Computed values

| Crystal | Space group | Functional | Remark | Result |
|---|---|---|---|---|
| Ir3Dy2Ge5 | Ibam | r²SCAN | 4f moments left out | magnetic moment per atom 0.0 Bohr magnetons per atom |
| CdTl2O2Cl4 | P21/m | r²SCAN+rVV10 | - | calculated density 5.73 g cm⁻³; decomposition energy ΔEd (compound minus competing phases) 15 meV atom⁻¹; cohesive energy Ec 2.94 eV/atom |